Q: What does r2SCAN+SOC give for Rb2TiCl5F (space group I4mm)?
A: The SOC-induced valence-band spin splitting is 0.00 meV and the spin splitting ΔCB is 0.00 meV.

Q: What does r2SCAN+SOC give for YAgGe₂S₆ (space group C2/c)?
A: The SOC-induced valence-band spin splitting is 0.00 meV, the linear spin-splitting coefficient for holes is 0.00 eV Å, the spin splitting ΔCB is 0.00 meV and the SOC-induced spin-splitting parameter α (conduction band) is 0.00 eV Å.

Task: estimate the r2SCAN+SOC result for KTl2Sc3F12 (space group R-3m).
Answer: SOC-induced valence-band spin splitting 0.00 meV, linear spin-splitting coefficient for holes 0.00 eV Å, spin splitting ΔCB 0.00 meV and SOC-induced spin-splitting parameter α (conduction band) 0.00 eV Å

Task: estimate the r2SCAN+SOC result for Y₅O₄F₇ (space group Aea2).
Answer: SOC-induced valence-band spin splitting 0.00 meV and spin splitting ΔCB 0.00 meV

Q: What does r2SCAN+SOC give for GaNb₃O₉ (space group Pmc2₁)?
A: The SOC-induced valence-band spin splitting is 0.00 meV and the spin splitting ΔCB is 0.00 meV.

Q: What does r2SCAN+SOC give for Ca₃WO₆ (space group C2/m)?
A: The SOC-induced valence-band spin splitting is 0.00 meV, the linear spin-splitting coefficient for holes is 0.00 eV Å, the spin splitting ΔCB is 0.00 meV and the SOC-induced spin-splitting parameter α (conduction band) is 0.00 eV Å.

Task: estimate the r2SCAN+SOC result for KCaZnBr₅ (space group C2/c).
Answer: SOC-induced valence-band spin splitting 0.00 meV, linear spin-splitting coefficient for holes 0.00 eV Å, spin splitting ΔCB 0.00 meV and SOC-induced spin-splitting parameter α (conduction band) 0.00 eV Å

Q: What does r2SCAN+SOC give for BaMgSn (space group Pnma)?
A: The SOC-induced valence-band spin splitting is 0.00 meV, the linear spin-splitting coefficient for holes is 0.00 eV Å, the spin splitting ΔCB is 0.00 meV and the SOC-induced spin-splitting parameter α (conduction band) is 0.00 eV Å.

Task: estimate the r2SCAN+SOC result for Na₂CeTeO₆ (space group R3̄).
Answer: SOC-induced valence-band spin splitting 0.00 meV, linear spin-splitting coefficient for holes 0.00 eV Å, spin splitting ΔCB 0.00 meV and SOC-induced spin-splitting parameter α (conduction band) 0.00 eV Å

Q: What does r2SCAN+SOC give for Li₂Sc(HPO₄)(PO₄) (space group P2₁)?
A: The SOC-induced valence-band spin splitting is 0.00 meV and the spin splitting ΔCB is 0.00 meV.

Task: estimate the r2SCAN+SOC result for SiOF2 (space group P21).
Answer: SOC-induced valence-band spin splitting 9 meV and spin splitting ΔCB 0.00 meV

Q: What does r2SCAN+SOC give for Na₄CP₂O₇·2H₂O (space group P4̄)?
A: The SOC-induced valence-band spin splitting is 0.00 meV and the spin splitting ΔCB is 0.00 meV.

Task: estimate the r2SCAN+SOC result for Ba₂Ge (space group Fm3̄m).
Answer: SOC-induced valence-band spin splitting 0.00 meV, linear spin-splitting coefficient for holes 0.00 eV Å, spin splitting ΔCB 0.00 meV and SOC-induced spin-splitting parameter α (conduction band) 0.00 eV Å

Task: estimate the r2SCAN+SOC result for Cs₃K₂AuBi₂ (space group R3̄m).
Answer: SOC-induced valence-band spin splitting 0.00 meV, linear spin-splitting coefficient for holes 0.00 eV Å, spin splitting ΔCB 0.00 meV and SOC-induced spin-splitting parameter α (conduction band) 0.00 eV Å

Q: What does r2SCAN+SOC give for Li₃InBr₆ (space group C2/c)?
A: The SOC-induced valence-band spin splitting is 0.00 meV, the linear spin-splitting coefficient for holes is 0.00 eV Å, the spin splitting ΔCB is 0.00 meV and the SOC-induced spin-splitting parameter α (conduction band) is 0.00 eV Å.

Q: What does r2SCAN+SOC give for HgP₂ (space group P4₃2₁2)?
A: The SOC-induced valence-band spin splitting is 60 meV and the spin splitting ΔCB is 0.00 meV.

Task: estimate the r2SCAN+SOC result for margarite-2M1 (CaAl₄Si₂O₁₀(OH)₂).
Answer: SOC-induced valence-band spin splitting 0.00 meV and spin splitting ΔCB 0.00 meV

Q: What does r2SCAN+SOC give for C7H3Br2NO (space group P-1)?
A: The SOC-induced valence-band spin splitting is 0.00 meV, the linear spin-splitting coefficient for holes is 0.00 eV Å, the spin splitting ΔCB is 0.00 meV and the SOC-induced spin-splitting parameter α (conduction band) is 0.00 eV Å.

Task: estimate the r2SCAN+SOC result for RaPb₂O₂Te (space group P2₁/m).
Answer: SOC-induced valence-band spin splitting 0.00 meV, linear spin-splitting coefficient for holes 0.00 eV Å, spin splitting ΔCB 0.00 meV and SOC-induced spin-splitting parameter α (conduction band) 0.00 eV Å

Q: What does r2SCAN+SOC give for WO₃ (space group P4̄2₁m)?
A: The SOC-induced valence-band spin splitting is 0.00 meV and the spin splitting ΔCB is 0.00 meV.

Task: estimate the r2SCAN+SOC result for Li2Sc2Pd2PbSn (space group P-4m2).
Answer: SOC-induced valence-band spin splitting 6 meV, spin splitting ΔCB 10 meV and SOC-induced spin-splitting parameter α (conduction band) 0.24 eV Å

Q: What does r2SCAN+SOC give for C9H14ClNO4S2 (space group P-1)?
A: The SOC-induced valence-band spin splitting is 0.00 meV, the linear spin-splitting coefficient for holes is 0.00 eV Å, the spin splitting ΔCB is 0.00 meV and the SOC-induced spin-splitting parameter α (conduction band) is 0.00 eV Å.

Q: What does r2SCAN+SOC give for chalcopyrite AgAlS₂?
A: The SOC-induced valence-band spin splitting is 6 meV and the spin splitting ΔCB is 0.00 meV.

Task: estimate the r2SCAN+SOC result for Rb2BaCaCl6 (space group P21/c).
Answer: SOC-induced valence-band spin splitting 0.00 meV, linear spin-splitting coefficient for holes 0.00 eV Å, spin splitting ΔCB 0.00 meV and SOC-induced spin-splitting parameter α (conduction band) 0.00 eV Å